Calculated properties

In₂SeS₄ in C2/m, #12
functional: SevenNet-l3i5+D3(BJ) (machine-learned potential)
remark: doubtful: the cell and its end members may not have kept one structure
energy relative to the composition-weighted average of In₂Se₅ and In₂S₅ in their C2/m forms: -70.03 meV/atom